DFT results

formula	case	method	remark	result
bare Mo(110)	Mo(CO)6 adsorbed on a full inhibitor layer of trimethoxy(propyl)silane (bound by Si(nPr)(OMe)3 → SiC5H13O2* + CH2O* + ½ H2; 2.0 per nm²), 1.54 nm² cell, gas at 10 Pa	transition-state theory on rev-vdW-DF2//r2SCAN+rVV10	not checked against measurements; with estimated vibrations	log10(equilibrium coverage) of the molecularly adsorbed species at 250 °C, as a fraction of sites and with reactions neglected -8.8
NH2/NH-terminated amorphous Si3N4 (4.3 NH2/nm², 4.3 NH/nm²)	tricarbonyl(trimethylenemethane)ruthenium adsorbed on a full inhibitor layer of butanoic acid (bound by nPrCOOH + NH2* → C4H7O2* + NH3; 4.3 per nm²), less one molecule per cell,, 1.16 nm² supercell, gas pressure 10 Pa	transition-state theory on r2SCAN+rVV10	not checked against measurements; one patch of a glass that a learned potential made; the slab has a lower form; with estimated vibrations	log10(equilibrium coverage) of the molecularly adsorbed species at 250 °C, as a fraction of sites and with reactions neglected -8.7
a-SiO2 slab with 4.1 surface OH per nm²	(2,4-dimethylpentadienyl)(ethylcyclopentadienyl)ruthenium adsorbed on a full inhibitor layer of trimethoxy(propyl)silane (bound by Si(nPr)(OMe)3 + H* → SiC5H13O2* + CH4O; 2.8 per nm²), less one molecule per cell,, 1.45 nm² supercell, gas pressure 10 Pa	transition-state theory on optB88-vdW//r2SCAN+rVV10	not checked against measurements; one patch of a glass that a learned potential made; the slab has a lower form; with estimated vibrations	log10(equilibrium coverage) of the molecularly adsorbed species at 250 °C, as a fraction of sites and with reactions neglected -3.9
amorphous HfO2 with 6.7 OH per nm²	H2 adsorbed on a full inhibitor layer of aniline (bound by aniline + OH* → C6H6N* + H2O; 4.2 per nm²), 1.19 nm² cell, gas at 10 Pa	transition-state theory on HSE06-D3(BJ)//r2SCAN+rVV10	r2SCAN+rVV10 missed its lab check on layers' densities and losses; one patch of a glass that a learned potential made	log10(equilibrium coverage) of the molecularly adsorbed species at 250 °C, as a fraction of sites and with reactions neglected -9.4
bare TiN(100)	bis(ethylcyclopentadienyl)ruthenium adsorbed on a full inhibitor layer of 1,3-dimethylimidazol-2-ylidene (bound by IMe → C5H7N2* + ½ H2; 3.4 per nm²), less one molecule per cell,, 1.78 nm² cell, gas at 10 Pa	transition-state theory on rev-vdW-DF2//r2SCAN+rVV10	not checked against measurements; with estimated vibrations	log10(equilibrium coverage) of the molecularly adsorbed species at 250 °C, as a fraction of sites and with reactions neglected -7.5
Cu2O(100) with 5.6 bridging OH per nm² (a model of copper's native oxide)	tricarbonyl(trimethylenemethane)ruthenium adsorbed on a full inhibitor layer of ethanol (bound by EtOH + OH* → C2H5O* + H2O; 5.6 per nm²), 1.43 nm² cell, gas at 10 Pa	transition-state theory on rev-vdW-DF2//r2SCAN+rVV10	not checked against measurements; with estimated vibrations	log10(equilibrium coverage) of the molecularly adsorbed species at 250 °C, as a fraction of sites and with reactions neglected -11.2
bare W(110) surface	H2 adsorbed on a full inhibitor layer of acetylacetone (enol) (bound by Hacac → C5H7O2* + ½ H2; 2.7 per nm²), 1.48 nm² supercell, gas pressure 10 Pa	transition-state theory on rev-vdW-DF2//r2SCAN+rVV10	r2SCAN+rVV10 missed its lab check on layers' densities and losses	log10(equilibrium coverage) of the molecularly adsorbed species at 250 °C, as a fraction of sites and with reactions neglected -7.5
bare Ru(0001)	tetrakis(dimethylamido)hafnium adsorbed on a full inhibitor layer of trimethoxy(propyl)silane (bound by Si(nPr)(OMe)3 → SiC6H15O3* + ½ H2; 1.9 per nm²), less one molecule per cell,, 1.57 nm² cell, gas at 10 Pa	transition-state theory on r2SCAN+rVV10	not checked against measurements; with estimated vibrations	log10(equilibrium coverage) of the molecularly adsorbed species at 250 °C, as a fraction of sites and with reactions neglected 0.0
amorphous Ta2O5 with 4.7 OH per nm²	tris(acetylacetonato)ruthenium adsorbed, 1.27 nm² cell, gas at 10 Pa	transition-state theory on optB88-vdW//r2SCAN+rVV10	not checked against measurements; crowded by its periodic images; one patch of a glass that a learned potential made; the slab has a lower form	log10(equilibrium coverage) of the molecularly adsorbed species at 250 °C, as a fraction of sites and with reactions neglected 0.0
AlN(0001) with θ(NH2) = 0.75 and θ(NH3) = 0.25 per top-layer Al atom	MoO2Br2 adsorbed, 1.00 nm² supercell, gas pressure 10 Pa	transition-state theory on HSE06-D3(BJ)//r2SCAN+rVV10	not checked against measurements; includes a surface proton's move; the polar slab has an unscreened field	log10(equilibrium coverage) of the molecularly adsorbed species at 250 °C, as a fraction of sites and with reactions neglected -5.2
hydroxylated m-ZrO2(-111) with 4.5 × 10¹⁴ bridging OH/cm²	butanal adsorbed, 1.33 nm² supercell, gas pressure 10 Pa	transition-state theory on rev-vdW-DF2//r2SCAN+rVV10	not checked against measurements; includes a rearrangement of the surface	log10(equilibrium coverage) of the molecularly adsorbed species at 250 °C, as a fraction of sites and with reactions neglected -4.5
bare Cu(111) surface	RuO4 adsorbed on a full inhibitor layer of ethanethiol (bound by EtSH → C2H5S* + ½ H2; 6.1 per nm²), less one molecule per cell,, 1.48 nm² supercell, gas pressure 10 Pa	transition-state theory on rev-vdW-DF2//r2SCAN+rVV10	not checked against measurements; the inhibitors move aside, over an unknown barrier; with estimated vibrations	log10(equilibrium coverage) of the molecularly adsorbed species at 250 °C, as a fraction of sites and with reactions neglected 0.0
H-terminated Si(110) (one H per top-layer Si atom)	BCl3 adsorbed, 1.25 nm² supercell, gas pressure 10 Pa	transition-state theory on ωB97M-V//r2SCAN+rVV10	not checked against measurements	log10(equilibrium coverage) of the molecularly adsorbed species at 250 °C, as a fraction of sites and with reactions neglected -8.8
a-Al2O3 slab with 7.2 surface OH per nm²	butylamine adsorbed, 1.11 nm² supercell, gas pressure 10 Pa	transition-state theory on rev-vdW-DF2//r2SCAN+rVV10	not checked against measurements; one patch of a glass that a learned potential made; the slab has a lower form	log10(equilibrium coverage) of the molecularly adsorbed species at 250 °C, as a fraction of sites and with reactions neglected -0.3
bare Pt(111)	tricarbonyl(trimethylenemethane)ruthenium adsorbed on a full inhibitor layer of acetylacetone (enol) (bound by Hacac → C5H7O2* + ½ H2; 2.4 per nm²), 1.67 nm² cell, gas at 10 Pa	transition-state theory on optB88-vdW//r2SCAN+rVV10	not checked against measurements; with estimated vibrations	log10(equilibrium coverage) of the molecularly adsorbed species at 250 °C, as a fraction of sites and with reactions neglected -6.8
bare Co(0001)	MoO2Cl2 adsorbed on a full inhibitor layer of aniline (bound by aniline → C6H6N* + ½ H2; 2.0 per nm²), 1.47 nm² cell, gas at 10 Pa	transition-state theory on r2SCAN+rVV10	not checked against measurements; the inhibitors move aside, over an unknown barrier; with estimated vibrations	log10(equilibrium coverage) of the molecularly adsorbed species at 400 °C, as a fraction of sites and with reactions neglected -0.1
amorphous WO3 slab with a surface OH density of 4.1 per nm², modeling the native oxide on tungsten	MoO2Cl2 adsorbed on a full inhibitor layer of acetic acid (bound by AcOH + OH* → C2H3O2* + H2O; 3.4 per nm²), 1.46 nm² supercell, gas pressure 10 Pa	transition-state theory on r2SCAN+rVV10	not checked against measurements; one patch of a glass that a learned potential made; with estimated vibrations	log10(equilibrium coverage) of the molecularly adsorbed species at 400 °C, as a fraction of sites and with reactions neglected -7.4
amorphous Si2N2O slab bearing NH2 (1.7 nm⁻²), OH (3.4 nm⁻²) and NH (3.4 nm⁻²)	HfCl4 adsorbed on a full inhibitor layer of (dimethylamino)trimethylsilane (bound by SiMe3(NMe2) + H* → SiC3H9* + C2H7N; 2.5 per nm²), 1.18 nm² supercell, gas pressure 10 Pa	transition-state theory on r2SCAN+rVV10	not checked against measurements; one patch of a glass that a learned potential made; the slab has a lower form; with estimated vibrations	log10(equilibrium coverage) of the molecularly adsorbed species at 250 °C, as a fraction of sites and with reactions neglected -9.6
amorphous TiO2 with 4.1 OH per nm²	MoO2Cl2 adsorbed on a full inhibitor layer of acetylacetone (enol) (bound by Hacac + OH* → C5H7O2* + H2O; 2.0 per nm²), less one molecule per cell,, 1.46 nm² cell, gas at 10 Pa	transition-state theory on optB88-vdW//r2SCAN+rVV10	not checked against measurements; a better pose may have been missed; one patch of a glass that a learned potential made; with estimated vibrations	log10(equilibrium coverage) of the molecularly adsorbed species at 400 °C, as a fraction of sites and with reactions neglected -5.0
bare NiAl(110)	tetrakis(dimethylamido)hafnium adsorbed on a full inhibitor layer of aniline (bound by aniline → C6H6N* + ½ H2; 4.3 per nm²), less one molecule per cell,, 0.92 nm² cell, gas at 10 Pa	transition-state theory on r2SCAN+rVV10	not checked against measurements; crowded by its periodic images; with estimated vibrations	log10(equilibrium coverage) of the molecularly adsorbed species at 250 °C, as a fraction of sites and with reactions neglected -8.1